DFT results

| compound | symmetry | system | functional | remark | result |
|---|---|---|---|---|---|
| monoclinic W3VGe2Si6 | Cm, no. 8 | +2% biaxial strain in the (100) plane | PET-OMat-S (machine-learned potential) | - | elastic strain energy 13.90 meV atom⁻¹; direction-averaged in-plane stress σ_ip (positive for tension) 7.742 GPa |
| Fe9CoPt2 | P2/m | +2.4% shear strain between [001] and [010] | EAM (force field) | - | elastic strain energy 2.169 meV atom⁻¹; τ_shear 2.511 GPa |
| cubic FeSb3 | Im-3, no. 204 | +3% shear strain between [110] and [001] | MACE-MPA-0 (machine-learned potential) | - | elastic strain energy 2.594 meV atom⁻¹; τ_shear 1.158 GPa |
| monoclinic Cu5Ni | C2/m, no. 12 | -2.25% biaxial strain in the (001) plane | PET-OMat-S (machine-learned potential) | - | elastic strain energy 11.86 meV atom⁻¹; direction-averaged in-plane stress σ_ip (positive for tension) -7.712 GPa |
| rhombohedral CdCl2 | R-3m, no. 166 | -1.5% biaxial strain in the (0001) plane | rev-vdW-DF2 | - | elastic strain energy 2.865 meV atom⁻¹; direction-averaged in-plane stress σ_ip (positive for tension) -1.025 GPa |
| InGa2AlAs4 | R3m | -3% uniaxial strain along [0001] | GFN1-xTB (tight binding) | - | elastic strain energy 5.404 meV atom⁻¹; axial stress under uniaxial loading (tensile positive) -2.415 GPa |
| Ba2ZrPbO6 | P4/mmm | -1.5% uniaxial strain along [001] | PET-OMAD-S+D3(BJ) (machine-learned potential) | - | elastic strain energy 2.682 meV atom⁻¹; axial stress under uniaxial loading (tensile positive) -3.932 GPa |
| orthorhombic Au4Li12SO11 | Amm2, no. 38 | -0.75% uniaxial strain along [010] | DFT (PBEsol) | - | elastic strain energy 0.190 meV atom⁻¹; axial stress under uniaxial loading (tensile positive) -0.691 GPa |
| trigonal Al2GaInN4 | P3m1, no. 156 | +3% uniaxial strain along [0001], other dimensions held | PET-MAD-S 1.6 (machine-learned potential) | - | elastic strain energy 12.21 meV atom⁻¹; axial stress under uniaxial loading (tensile positive) 10.78 GPa |
| SnGeO4 | - | sheet, +1.6% uniaxial strain along a shortest lattice vector, other dimensions held | rigid-ion Morse (force field) | - | elastic strain energy 3.355 meV atom⁻¹; uniaxial stress as force per unit width (positive for tension) 2.388 N/m |
| rhombohedral Y4LaN5 | R-3m, no. 166 | +2% biaxial strain in the (0001) plane, other dimensions held | DFT (r2SCAN) | - | elastic strain energy 14.35 meV atom⁻¹; direction-averaged in-plane stress σ_ip (positive for tension) 7.162 GPa |
| Sn2Ge3Te5 | C2/m | +1.5% biaxial strain in the (001) plane, other dimensions held | DFT (PBEsol) | - | elastic strain energy 4.880 meV atom⁻¹; direction-averaged in-plane stress σ_ip (positive for tension) 1.893 GPa |
| Ge2SSe | - | free-standing 2D crystal, +4% uniaxial strain along a shortest lattice vector | CHGNet 0.3.0 (machine-learned potential) | doubtful: it relaxed to a cell whose proportions differ from the given one's by over 8% | elastic strain energy 4.462 meV atom⁻¹; uniaxial stress as force per unit width (positive for tension) 0.766 N/m |
| monoclinic AlGaCu2O4 | C2/m, no. 12 | -1.5% biaxial strain in the (001) plane, other dimensions held | PET-OMat-S (machine-learned potential) | - | elastic strain energy 7.186 meV atom⁻¹; direction-averaged in-plane stress σ_ip (positive for tension) -7.315 GPa |
| MoWS4 | - | free-standing 2D crystal, +2.25% biaxial strain in its plane | GFN1-xTB (tight binding) | - | elastic strain energy 11.28 meV atom⁻¹; mean in-plane stress (σ_xx + σ_yy)/2 (negative in compression) 2.540 N/m |
| monoclinic Ge3Si13 | Cm, no. 8 | +2% uniaxial strain along [100] | Tersoff (force field) | - | elastic strain energy 4.141 meV atom⁻¹; axial stress under uniaxial loading (tensile positive) 3.230 GPa |
| WMoS2Se2 | P-6m2 | -0.5% biaxial strain in the (0001) plane | PET-OMAD-S+D3(BJ) (machine-learned potential) | - | elastic strain energy 0.755 meV atom⁻¹; direction-averaged in-plane stress σ_ip (positive for tension) -1.399 GPa |
| orthorhombic PtZrSi2 | Pmn2_1, no. 31 | +2.4% biaxial strain in the (010) plane, other dimensions held | PET-OMat-S (machine-learned potential) | - | elastic strain energy 18.41 meV atom⁻¹; direction-averaged in-plane stress σ_ip (positive for tension) 7.276 GPa |
| rhombohedral TaZrC2 | R-3m, no. 166 | +3.6% shear strain between [0001] and [1-100] | MACE-MPA-0 (machine-learned potential) | - | elastic strain energy 11.56 meV atom⁻¹; τ_shear 8.591 GPa |
| tetragonal MgKSb | P4/nmm, no. 129 | -4.5% biaxial strain in the (001) plane | rSCAN | - | elastic strain energy 25.38 meV atom⁻¹; direction-averaged in-plane stress σ_ip (positive for tension) -3.008 GPa |
| alpha-quartz GeO2 | P3_221, no. 154 | -0.75% uniaxial strain along [1-100] | rigid-ion Morse (force field) | - | elastic strain energy 0.123 meV atom⁻¹; axial stress under uniaxial loading (tensile positive) -0.345 GPa |
| Ge5C3 | P-43m | +2% uniaxial strain along [001], other dimensions held | DFT (PBE) | - | elastic strain energy 3.519 meV atom⁻¹; axial stress under uniaxial loading (tensile positive) 4.279 GPa |
| rhombohedral K2ClBr | R-3m, no. 166 | -0.5% biaxial strain in the (0001) plane | DFT (PBEsol) | - | elastic strain energy 0.162 meV atom⁻¹; direction-averaged in-plane stress σ_ip (positive for tension) -0.121 GPa |
| tetragonal Al8Ni4Co3Rh | P4/mmm, no. 123 | +0.75% shear strain between [110] and [001] | PET-OMat-S (machine-learned potential) | - | elastic strain energy 0.271 meV atom⁻¹; τ_shear 0.935 GPa |